First-principles data

- Fr2RbEuCl6 (space group R-3m): r2SCAN+rVV10 normalized first moment of the occupied Cl 3p projected density of states about the VBM -1.08 eV
- Ni₄Fe₅ (space group I4/mmm, No. 139): DFT-r2SCAN real part of the relative permittivity at 633 nm -7.5, imaginary permittivity ε″ at 633 nm 27
- RuCoP (space group P4/nmm, No. 129): DFT-r2SCAN Co 3d PDOS at EF (states/eV/Co atom) 0.34, Ru 4d PDOS at EF (states/eV/Ru atom) 0.42, P 3p PDOS at EF (states/eV/P atom) 0.073
- ZnPd2AuO6 (space group Cmmm): DFT-HSE06 largest unsigned sphere-projected magnetic moment among palladium sites 0.31 μB
- BiKRb₂ (space group P6₃/mmc, No. 194): r2SCAN+rVV10 mh* (ab plane) 3.0 m0, mh* along c 2.9 m0
- GaIn₅S₆ (space group P2₁/m, No. 11): DFT-r2SCAN electron effective mass m* 0.38 m0
- Pt₆MnMg₅ (space group Immm, No. 71): DFT-r2SCAN elastic constant C11 223 GPa, elastic constant C12 120 GPa, elastic constant C13 96.9 GPa, elastic constant C22 176 GPa, elastic constant C23 119 GPa, elastic constant C33 223 GPa
- Al₂Ti₆O (space group P3̄m1, No. 164): DFT-r2SCAN Ti 3d PDOS at EF (states/eV/Ti atom) 0.89, Al 3p PDOS at EF (states/eV/Al atom) 0.12, O 2p PDOS at EF (states/eV/O atom) 0.055
- Ca5Mg4Rh4 (space group I4/m): DFT-r2SCAN spectral width of the indefinite-permittivity range 0.00 eV, mean imaginary part of the interband dielectric function from 800 to 2500 nm 39
- Pd₁₂BaB₆ (space group R3̄m, No. 166): DFT-r2SCAN average volume of barium atoms by Bader partitioning 24.7 Å^3, average volume of palladium atoms by Bader partitioning 15.8 Å^3, average volume of boron atoms by Bader partitioning 8.2 Å^3
- CaIn2Sb2 (space group R-3m): r2SCAN+rVV10 spectral reflectance R(λ) at 450 nm 47 %, spectral reflectance R(λ) at 550 nm 46 %, spectral reflectance R(λ) at 633 nm 43 %, spectral reflectance R(λ) at 650 nm 43 %
- FeNbTa (space group I4mm, No. 107): DFT-r2SCAN unscreened plasma frequency 4.63 eV, root mean square (RMS) electron velocity on the Fermi surface 5.54 ×10⁵ m/s, ρ0 × λ 13.7 ×10⁻¹⁶ Ω m², plasma frequency along the direction where it is lowest 3.89 eV, largest principal value of ωp 4.95 eV, electrical resistivity times electron mean free path (ρ·λ) for transport along the best axis 12.0 ×10⁻¹⁶ Ω m²
- Ag2CuZnCl6 (space group P1): DFT-r2SCAN saturation magnetic polarisation Js 0.049 T
- C₃H₁₅Cl₃MnNO₃P (space group P2₁, No. 4): DFT-HSE06 theoretical Eg 5.35 eV
- MoLaO₄Br (space group Pc, No. 7): DFT-r2SCAN 5d orbital population per La atom (occupied states) 1.1, normalized first moment of the occupied La 5d projected density of states about the VBM -3.43 eV, 4f orbital population per La atom (occupied states) 0.2, normalized first moment of the occupied La 4f projected density of states about the VBM -2.59 eV, 4d orbital population per Mo atom (occupied states) 3.4, normalized first moment of the occupied Mo 4d projected density of states about the VBM -5.15 eV
- ScCaNaBr₆ (space group P3̄1c, No. 163): r2SCAN with spin–orbit coupling valence-band spin splitting Δv 0.00 meV, valence-band spin-splitting coefficient α 0.00 eV Å, CB spin splitting 0.00 meV, CB spin-splitting coefficient α 0.00 eV Å
- CsGeBr₂F (space group Cm, No. 8): r2SCAN+rVV10 electron effective mass m* 0.46 m0
- InY₉Si₃S₂₁ (space group R3, No. 146): DFT-r2SCAN minimum silicon–sulfur bond distance d_min 2.10 angstrom, minimum indium–sulfur bond distance d_min 2.57 angstrom, minimum yttrium–sulfur bond distance d_min 2.68 angstrom
- Nb₆Mg₃O₁₁ (space group P3̄m1, No. 164): DFT-HSE06 theoretical Eg 1.23 eV
- NbTaCuTe₄ (space group Pm, No. 6): DFT-r2SCAN G 32.9 GPa, Young's modulus 83.9 GPa, Poisson ratio 0.28, ρ 8.10 g/cm3, bulk modulus 61.6 GPa, AU 0.41
- PdBi₂Li₈O₁₀ (space group C2/m, No. 12): DFT-r2SCAN 2p orbital population per O atom (occupied states) 5.1, normalized first moment of the occupied O 2p projected density of states about the VBM -2.48 eV
- Bi2MnS4 (space group C2/m): DFT-r2SCAN band gap pressure coefficient -64.0 meV/GPa, theoretical volume deformation potential of the band gap aV 2.01 eV, volume scaling exponent of the magnetic moment 0.07, bulk modulus 31.4 GPa
- GaNi₁₄Cr (space group P4/mmm, No. 123): DFT-r2SCAN saturation magnetic polarisation Js 0.35 T, spin polarization at the Fermi level -70 %
- MnAmSe₂O₆Cl (space group P1̄, No. 2): r2SCAN+U theoretical Eg 0.69 eV
- SrMgPt4 (space group F-43m): DFT-r2SCAN spectral reflectance R(λ) at 450 nm 55 %, spectral reflectance R(λ) at 550 nm 55 %, spectral reflectance R(λ) at 633 nm 60 %, spectral reflectance R(λ) at 650 nm 61 %
- Cu₅SiSb (space group P4/mmm, No. 123): DFT-r2SCAN lightness (L*) 69, redness (a*) -1, color parameter b* -14, CIELAB chroma 14
- LaCaAsTe (space group R3m, No. 160): r2SCAN+rVV10 Vzz(Te) 0.62 ×10²¹ V/m², EFG asymmetry parameter η at the Te site 0.00
- Sc₁₀Ge₆C (space group P3̄1m, No. 162): DFT-r2SCAN Sc 3d PDOS at EF (states/eV/Sc atom) 0.74, Ge 4s PDOS at EF (states/eV/Ge atom) 0.007, Ge 4p PDOS at EF (states/eV/Ge atom) 0.10, C 2p PDOS at EF (states/eV/C atom) 0.11
- Rh₂SrSiP (space group I4mm, No. 107): DFT-r2SCAN Sr 4d PDOS at EF (states/eV/Sr atom) 0.37, Rh 4d PDOS at EF (states/eV/Rh atom) 0.62, Si 3p PDOS at EF (states/eV/Si atom) 0.21, P 3p PDOS at EF (states/eV/P atom) 0.41
- C10H18O4 (space group P21/c): r2SCAN+rVV10 electron effective mass m* 6.60 m0
- AgTe₂F₁₁ (space group Ima2, No. 46): DFT-r2SCAN ρ 3.98 g/cm3
- IrSnS (space group P2₁/c, No. 14): DFT-HSE06 theoretical smallest direct band-gap energy Eg,dir 1.30 eV, theoretical E_gap with SO coupling 0.70 eV, theoretical lowest direct bandgap including spin-orbit interaction 1.13 eV